{"compound": "IGZO", "space_group": "No. 160", "system": "H_{O}, ordered cell, site: O (nearest neighbors 1 Ga, 3 Zn), charge state: +1, carrier scattering excluded, directional avg.", "method": "HSE06 (partly with r2SCAN force constants) + T-matrix and Boltzmann transport", "remark": "the same calculation in r2SCAN missed its lab check on dopants that give free carriers; the defect's scattering is probably a little low; the real, disordered material conducts heat much less well", "300 K lattice thermal conductivity at a defect density of 1E17 cm-3 [W m⁻¹ K⁻¹]": 25.4, "lattice thermal conductivity at room temperature for a defect concentration of 1 × 10¹⁸ cm⁻³ [W m⁻¹ K⁻¹]": 25.3, "300 K lattice thermal conductivity at a defect density of 1E19 cm-3 [W m⁻¹ K⁻¹]": 24.6, "300 K lattice thermal conductivity at a defect density of 1E20 cm-3 [W m⁻¹ K⁻¹]": 20.8, "phononic thermal conductivity at room temperature with 1 × 10²¹ defects per cubic centimetre [W m⁻¹ K⁻¹]": 13.6}